First-principles data

low-density amorphous structure of InGaZnO4 at 5.53 grams per cubic centimetre, mean spectrum of 8 random O atoms, quenched, defect-free, sample ID 8, 1 eV broadening applied, energy calibrant: measured ZnO peak
functional: r2SCAN with half a core hole
remark: not checked against measurements; a learned potential made the glass
peak cross-section of the O K-edge absorption (1st of 2 peaks): 0.97 Mb
peak cross-section of the O K-edge absorption (2nd of 2 peaks): 1.03 Mb

α-Al2O3(0001) (initially bare) modified by replacing O with 2 F, 7.3 nm⁻², recoil ejection of AlF from the surface, collective outward-normal kick to AlF including bridging ligands, 2 Al-O, 3 Al-F and 1 F-Al surface bonds, Al 1.30 Å below the highest atom, 1.37 nm² cell, 0 K
functional: HSE06 on r2SCAN geometries
remark: not checked against measurements
frozen-atom removal energy (to take neutral AlF far away with every atom frozen): 13.90 eV

otherwise H-covered diamond(110), reaction B(CH3)3(g) → B(CH3)2* + CH3* (dissociative adsorption) at two bonded surface atoms (bare C and bare C), 1.07 nm² cell
functional: ωB97M-V//r2SCAN+rVV10
remark: r2SCAN+rVV10 missed its lab check on barriers; a higher saddle may lie on the way
activation barrier (from the adsorbed state): 1.14 eV
transition-state energy (relative to the separated reactants): 0.61 eV
reverse barrier: 1.79 eV
overall barrier (largest rise from any state to a later one): 1.14 eV

4H-carborundum in P6_3mc, hexagonal, Be_Si-F_i complex, 4H polytype, charge 0, spin 1/2, on the hexagonal site of Si, about Cs symmetry, nucleus: Be with 1 F at 1.52 Å and 2 C at 1.71 Å, part of the defect, 2.46 Å from the atom with the most spin
functional: DFT-HSE06
principal ⁹Be hyperfine value (smallest in size): -0.54 MHz
principal ⁹Be hyperfine value (middle in size): 2.70 MHz
principal ⁹Be hyperfine value (largest in size): 2.99 MHz

amorphous InZnO_x (In/Zn = 1/5), O atom (bonded to 4 Zn; 1.71 Å from the defect) at interstitial H (charge -1; as a hydroxyl; nearest metals Zn at 2.4 Å, Zn at 2.4 Å, Zn at 2.4 Å, Zn at 2.6 Å and Zn at 2.7 Å)
functional: DFT-r2SCAN
remark: such values missed their lab check; a learned potential made the glass; metals trap two of the electrons, and in HSE06 such forms are almost never as stable as charge +1; includes a lasting rearrangement of the glass
quadrupole coupling C_Q of ¹⁷O: 3.98 MHz
field-gradient asymmetry η: 0.73

ordinary-density a-SiO2 constructed with a bond-switching algorithm, one HF molecule
functional: PBE0-D3(BJ) on r2SCAN+rVV10 geometries
remark: not checked against measurements; the glass is a bond-switching model
barrier to permeation (highest point of the easiest path through the glass, relative to the free gas, median over 5 cells): 0.07 eV
barrier to diffusion (highest point of the easiest path through the glass, relative to the lowest site, median over 5 cells): 0.46 eV

attack of F⁻(aq) that cleaves the Zr–O linkage in Zr(OSiH3)2(OH)–OSiH3 (a molecular model of zirconium silicate), 3 additional explicit water molecules, 1 M etchant, pathway in which the metal first binds the incoming group
functional: ωB97M-V/SMD//B3LYP-D4
remark: this method missed its lab check; the metal has fewer neighbors than in many solids, so may react far more easily than its film; the metal may hold too few waters; ωB97M-V's barriers on metals are below measured ones; forms with a further bridge, which can be much lower, were left out
gas-phase electronic part of the Gibbs energy barrier at 25 °C: 52.2 kJ/mol
continuum solvation part of the Gibbs energy barrier at 25 °C: 2.0 kJ/mol
zero-point part of the Gibbs energy barrier at 25 °C: -3.5 kJ/mol
thermal enthalpy part of the Gibbs energy barrier at 25 °C: -1.7 kJ/mol
entropic (-TΔS) part of the Gibbs energy barrier at 25 °C: 4.5 kJ/mol

Si0.5Ge0.5(100), with OH on each dimer's Si and H on its Ge, on alternate sides of the row, band of the Si-O stretch of OH bonded to Si (mixed with the bend of OH bonded to Si; motion of the slab's own bonds; the lower in wavenumber of 2 such; 2 modes per cell) at the reacting site before the step O-H* + Hf(NMe2)4 → O-Hf(NMe2)3* + HNMe2, 1.2 nm² cell
functional: r2SCAN+rVV10
remark: not checked against measurements; one random arrangement of the alloy
infrared intensity (per cell, field normal to the surface): 160 km/mol

the gas-phase insertion RuCl2(CO)3 + SiCl2 → Ru(SiCl3)Cl(CO)3
functional: ωB97X-D3(BJ)
Hirshfeld charge on the Ru in the product: 0.22 e
Hirshfeld charge on the Si in the product: 0.20 e

Al vacancy near the interface of SiO2 on the polar faces of Al0.25Ga0.75N, in Al0.25Ga0.75N, 3.9 Å from interface 2 (Al0.25Ga0.75N (000-1), N face, against SiO2), 4 N neighbours
functional: DFT-r2SCAN
remark: one site in one model; a metastable level in HSE06; not converged with the cell's size; the same calculation in HSE06 missed its lab check
transition level above valence band of Al0.25Ga0.75N (-1/-2): 1.14 eV

gallium monoarsenide in F-43m, cubic, interstitial H at the full screw dislocation core, Burgers vector 1/2⟨110⟩, line along ⟨110⟩, core structure: glide set, reconstructed with a double period, one defect per 16.0 Å of line
functional: DFT-r2SCAN
remark: not checked against measurements
transition level above the bulk valence band (+1/-1, at the core): 0.60 eV
transition level above the bulk valence band (+1/-1, in the bulk): 0.70 eV

Pca2_1 HfO2 (011) slab in vacuum (8 cation layers), polar axis along c, 1 O per surface replaced by 2 Cl each, per 37 Å² cell
functional: r2SCAN+rVV10
remark: not checked against measurements; includes the effect of the field from its faces' net charge; the bare film is only metastable; it may have no barrier to the lower form; only metastable
energy change from the bare film (per O replaced by 2 Cl, taking up HCl and giving off H2O, negative if favorable): -2.549 eV